{"compound": "splitting of chemisorbed SiClI3 into adsorbed SiI3 and a chlorine adatom on Si-terminated NiSi2(111)", "method": "RPBE//rev-vdW-DF2", "remark": "a lower path, on which other bonds change too, may exist; the reactant is unbound in this method, so this means little", "activation barrier relative to the adsorbed reactant [eV]": 0.71}
{"compound": "decomposition of C2H5* into CH3CH* and H* over Ni/Si-terminated NiSi(010) (lattice constants ordered b < a < c)", "method": "r2SCAN+rVV10//rev-vdW-DF2", "remark": "the same calculation in rev-vdW-DF2 missed its lab check", "activation barrier relative to the adsorbed reactant [eV]": 1.37}
{"compound": "dissociation of cyclo[CH(SiI3)CHCHCHCH]* into cyclo[CH(SiI2)CHCHCHCH]* and I* on Si-terminated C54-TiSi2(111)", "method": "r2SCAN+rVV10//rev-vdW-DF2", "remark": "the same calculation in rev-vdW-DF2 missed its lab check; the barrier may be too low, as DFT didn't follow the whole path", "activation barrier relative to the adsorbed reactant [eV]": 0.89, "E_TS − E(gas-phase reactant) [eV]": -0.09}
{"compound": "BH3(a) → BH2(a) + H(a) on the Ru(0001) surface with a preadsorbed fluorine density of 11.8 atoms/nm²", "system": "supercell area of 1.02 nm²", "method": "optB88-vdW//rev-vdW-DF2", "remark": "the same calculation in rev-vdW-DF2 missed its lab check on clean surfaces' barriers; the barrier may be too high, as the path starts above the reactants' lowest state", "activation barrier relative to the adsorbed reactant [eV]": 1.11, "reverse reaction barrier with respect to separately adsorbed products [eV]": 0.61, "TS energy shift, covered minus clean surface, gas-referenced [eV]": 2.39}
{"compound": "Cl-transfer step from adsorbed SiHCl to the Mo(110) surface, SiHCl* → SiH* + Cl*", "method": "r2SCAN+rVV10//rev-vdW-DF2", "remark": "the same calculation in rev-vdW-DF2 missed its lab check; the barrier may be far too high, as the path may not begin at the reactant's lowest pose", "activation barrier relative to the adsorbed reactant [eV]": 0.49}
{"compound": "H-transfer step from adsorbed CH3CH2CH2CH3 to the Ir(111) surface, CH3CH2CH2CH3* → CH3CH2CH2CH2* + H*", "method": "RPBE//rev-vdW-DF2", "remark": "the reactant is unbound in this method, so this means little", "activation barrier relative to the adsorbed reactant [eV]": 0.81}
{"compound": "cyclo[CH(SiH)CHCHCHCH](ads) → Cp(ads) + SiH(ads) on the mixed Ru/Si-terminated (110) surface of CsCl-structured RuSi", "method": "optB88-vdW//rev-vdW-DF2", "remark": "the same calculation in rev-vdW-DF2 missed its lab check; the saddle has no imaginary mode on a rigid slab", "activation barrier relative to the adsorbed reactant [eV]": 0.72}
{"compound": "splitting of chemisorbed CH3C(CH)CH2 into adsorbed CH3C(C)CH2 and a hydrogen adatom on Al-terminated RuAl(100)", "method": "optB88-vdW//rev-vdW-DF2", "remark": "the same calculation in rev-vdW-DF2 missed its lab check", "activation barrier relative to the adsorbed reactant [eV]": 1.11}
{"compound": "reaction Hhfac* → hfac* + H* on Rh(111)", "system": "Hhfac: hexafluoroacetylacetone (enol), hfac: hexafluoroacetylacetonate", "method": "r2SCAN+rVV10//rev-vdW-DF2", "remark": "the same calculation in rev-vdW-DF2 missed its lab check; the slab's lower magnetic state isn't used", "activation barrier relative to the adsorbed reactant [eV]": 0.89, "E_TS − E(gas-phase reactant) [eV]": -1.65}
{"compound": "reaction H2* → 2 H* on Mo/Si-terminated tetragonal MoSi2(110)", "method": "rev-vdW-DF2", "remark": "this method missed its lab check", "activation barrier relative to the adsorbed reactant [eV]": 0.29, "E_TS − E(gas-phase reactant) [eV]": -0.32}
{"compound": "the reaction SiH2F* → SiH2* + F* on Si-terminated tetragonal WSi2(112)", "method": "RPBE//rev-vdW-DF2", "activation barrier relative to the adsorbed reactant [eV]": 0.91}
{"compound": "the reaction CH3N(C)CHCH2N(CH2)CH2* → CH3N(C)CHCH2* + CH2NCH2* on Al/Co-terminated CoAl(110)", "method": "RPBE//rev-vdW-DF2", "activation barrier relative to the adsorbed reactant [eV]": 0.83}
{"compound": "H-transfer step from adsorbed CH3CH(CH3)OH to the Co(0001) surface, CH3CH(CH3)OH* → CH3C(CH3)OH* + H*", "method": "rev-vdW-DF2", "remark": "this method missed its lab check", "activation barrier relative to the adsorbed reactant [eV]": 0.98, "E_TS − E(gas-phase reactant) [eV]": 0.27}
{"compound": "dissociation of adsorbed Mo(NH2)(PF3) into adsorbed Mo(NH)(PF3) and H on Mo/N-terminated β-Mo2N(001)", "method": "rev-vdW-DF2", "remark": "this method missed its lab check", "activation barrier relative to the adsorbed reactant [eV]": 1.14}